Simulation summary

Formula, Symmetry, Method, Result
Zr2Pd9Ga, P4/mmm, r²SCAN, average Zr Bader charge 1.82 e; average Pd Bader charge -0.48 e; average Ga Bader charge 0.65 e
Ca1 I3 Li1, P2_1/m, r2SCAN+rVV10, average Li Bader charge 0.89 e; average Ca Bader charge 1.53 e; average I Bader charge -0.81 e
BaSrCd2F8, I-4, r²SCAN, average Ba Bader charge 1.71 e; average Sr Bader charge 1.72 e; average Cd Bader charge 1.52 e; average F Bader charge -0.81 e
La3Pd3Ga8, Immm, r²SCAN, average La Bader charge 1.46 e; average Pd Bader charge -0.74 e; average Ga Bader charge -0.27 e
Ba1 Co1 F6 Na1, P2_1/c, r2SCAN+U, average Na Bader charge 0.91 e; average Ba Bader charge 1.76 e; average Co Bader charge 1.98 e; average F Bader charge -0.77 e
YRhGe, P-62m, r²SCAN, average Y Bader charge 1.69 e; average Rh Bader charge -0.82 e; average Ge Bader charge -0.86 e
Be8 Nb1 W3, P3m1, r²SCAN, average Nb Bader charge 0.67 e; average W Bader charge -1.54 e; average Be Bader charge 0.49 e
Ga1 V1, P2_1/m, r²SCAN, average V Bader charge 0.61 e; average Ga Bader charge -0.61 e
Ba8 Hf3 O24 Sb4, I4/mmm, r²SCAN, average Ba Bader charge 1.59 e; average Hf Bader charge 2.70 e; average Sb Bader charge 3.01 e; average O Bader charge -1.37 e
In1 Ta5, Cmmm, r²SCAN, average Ta Bader charge 0.12 e; average In Bader charge -0.61 e
La3 Pd4 Sb4, Immm, r²SCAN, average La Bader charge 1.60 e; average Pd Bader charge -0.75 e; average Sb Bader charge -0.45 e
As1 Ni1 Sb1, P2/m, r²SCAN, average Ni Bader charge -0.12 e; average Sb Bader charge 0.27 e; average As Bader charge -0.15 e
Fe2 Mn1 Pd9, P4/mmm, r²SCAN, average Mn Bader charge 0.95 e; average Fe Bader charge 0.84 e; average Pd Bader charge -0.29 e
Br6 Cl2 Mg1 Na6, Fm-3m, r2SCAN+rVV10, average Na Bader charge 0.87 e; average Mg Bader charge 1.72 e; average Br Bader charge -0.86 e; average Cl Bader charge -0.89 e
Ga3 Rh2 Sc2, C2/m, r²SCAN, average Sc Bader charge 1.59 e; average Rh Bader charge -1.44 e; average Ga Bader charge -0.10 e
In8 Rh1 Sc2, P4/mmm, r²SCAN, average Sc Bader charge 1.39 e; average Rh Bader charge -0.98 e; average In Bader charge -0.22 e
Ba3 Ge1 In2 Si1, Imm2, r²SCAN, average Ba Bader charge 1.20 e; average In Bader charge -0.44 e; average Ge Bader charge -1.36 e; average Si Bader charge -1.35 e
Au1 Ir5 Y6, Immm, r²SCAN, average Y Bader charge 1.70 e; average Ir Bader charge -1.77 e; average Au Bader charge -1.33 e
Ba8 Bi5 Sb1, I-4, r2SCAN+rVV10, average Ba Bader charge 1.24 e; average Bi Bader charge -1.63 e; average Sb Bader charge -1.75 e
Ni3 Pt2, Pm, r²SCAN, average Ni Bader charge 0.27 e; average Pt Bader charge -0.40 e
Au1 Ba2 Ga1 P1, P2_1/m, r2SCAN+rVV10, average Ba Bader charge 1.28 e; average Au Bader charge -1.15 e; average Ga Bader charge 0.20 e; average P Bader charge -1.61 e
Ir1 La2 Ni1, P2_1/m, r²SCAN, average La Bader charge 1.29 e; average Ni Bader charge -0.89 e; average Ir Bader charge -1.69 e
O15 P5 Pb2 Rb1, Pc, r²SCAN, average Rb Bader charge 0.90 e; average Pb Bader charge 1.60 e; average P Bader charge 3.86 e; average O Bader charge -1.56 e
Ga1 Pt1 Sb1, F-43m, r²SCAN, average Pt Bader charge -1.15 e; average Ga Bader charge 0.63 e; average Sb Bader charge 0.53 e
Co1 Pt1 Sc2, P4/mmm, r²SCAN, average Sc Bader charge 1.57 e; average Co Bader charge -1.08 e; average Pt Bader charge -2.06 e
F4 Sr1 Zn1, P2_1/c, r²SCAN, average Sr Bader charge 1.73 e; average Zn Bader charge 1.51 e; average F Bader charge -0.81 e
Sc2CrAgC, P4/mmm, r²SCAN, average Sc Bader charge 1.62 e; average Cr Bader charge 0.51 e; average Ag Bader charge -1.63 e; average C Bader charge -2.11 e
Ba1 Cl6 K1 V1, P-31c, r2SCAN+U+rVV10, average K Bader charge 0.87 e; average Ba Bader charge 1.64 e; average V Bader charge 1.80 e; average Cl Bader charge -0.72 e
ScNi5Al2, I4/mmm, r²SCAN, average Sc Bader charge 1.54 e; average Ni Bader charge -1.09 e; average Al Bader charge 1.95 e
K1 Li1 O3 Pu1, P2_1/m, r2SCAN+U, average K Bader charge 0.85 e; average Li Bader charge 0.87 e; average Pu Bader charge 2.35 e; average O Bader charge -1.35 e
Co3 Ir3 Mo2, Amm2, r²SCAN, average Mo Bader charge 0.97 e; average Co Bader charge 0.06 e; average Ir Bader charge -0.71 e
Hf1 Mo1 O6 Sn1, P4_2nm, r²SCAN, average Hf Bader charge 2.75 e; average Sn Bader charge 2.58 e; average Mo Bader charge 2.36 e; average O Bader charge -1.28 e